Calculated properties

[rev-vdW-DF2] pristine Ta(110), ordered monolayer of the thiol C4H10S (R-SH → RS* + ½ H2, R = butyl), grafting density 5.21 molecules/nm², 2 per simulation cell: gauche defect count of the molecular tails = 0 per cell, ⟨N_bonds⟩ (molecule–surface) = 3.5 per molecule, mean S_ads–Ta_surf bond length = 2.52 Å
[rev-vdW-DF2] pristine W(110), ordered monolayer of the carboxylic acid C19H38O2 (R-COOH → RCOO* + ½ H2, R = octadecyl), grafting density 3.54 molecules/nm², 1 per simulation cell (remark: a carboxylate has bent over, and binds through its carbon too): gauche defect count of the molecular tails = 0 per cell, ⟨N_bonds⟩ (molecule–surface) = 6 per molecule, mean O_ads–W_surf bond length = 2.19 Å, mean C_ads–W_surf bond length = 2.46 Å
[rev-vdW-DF2] bare Mo(110), ordered monolayer of the phosphonic acid C18H39O3P (R-PO(OH)2 → RPO3H* + ½ H2, R = octadecyl), 4.77 molecules per nm², 1 per cell: gauche defect count of the molecular tails = 0 per cell, ⟨N_bonds⟩ (molecule–surface) = 3 per molecule, mean O_ads–Mo_surf bond length = 2.27 Å
[rev-vdW-DF2] pristine Cu(100), ordered monolayer of the alkyne C20H38 (R-C≡CH → RCC* + ½ H2, R = octadecyl), grafting density 5.26 molecules/nm², 2 per simulation cell: gauche defect count of the molecular tails = 0 per cell, ⟨N_bonds⟩ (molecule–surface) = 5.5 per molecule, mean C_ads–Cu_surf bond length = 2.11 Å
[rev-vdW-DF2] bare (0001) surface of α-Al2O3, ordered monolayer of the phosphonic acid C11H25O3P (R-PO(OH)2 → RPO3H* + H*, R = undecyl, H* on a surface anion), grafting density 3.41 molecules/nm², 2 per simulation cell (remark: protons moved, so the layer isn't quite the equation's product; includes a rearrangement of the surface): gauche defect count of the molecular tails = 0 per cell, ⟨N_bonds⟩ (molecule–surface) = 2 per molecule, mean O_ads–Al_surf bond length = 1.79 Å
[rev-vdW-DF2] bare Ru(0001), ordered monolayer of the thiol C12H26S (R-SH → RS* + ½ H2, R = dodecyl), 3.97 molecules per nm², 1 per cell: gauche defect count of the molecular tails = 0 per cell, ⟨N_bonds⟩ (molecule–surface) = 3 per molecule, mean S_ads–Ru_surf bond length = 2.58 Å
[rev-vdW-DF2] pristine Co(0001), ordered monolayer of the thiol C12H23F3S (R-SH → RS* + ½ H2, R = 12,12,12-trifluorododecyl), grafting density 4.76 molecules/nm², 1 per simulation cell: gauche defect count of the molecular tails = 0 per cell, ⟨N_bonds⟩ (molecule–surface) = 3 per molecule, mean S_ads–Co_surf bond length = 2.26 Å
[rev-vdW-DF2] unmodified TiN (100) surface, ordered monolayer of the phosphonic acid C8H19O3P (R-PO(OH)2 → RPO3H* + ½ H2, R = octyl), grafting density 4.48 molecules/nm², 2 per simulation cell: gauche defect count of the molecular tails = 0 per cell, ⟨N_bonds⟩ (molecule–surface) = 2 per molecule, mean O_ads–Ti_surf bond length = 2.07 Å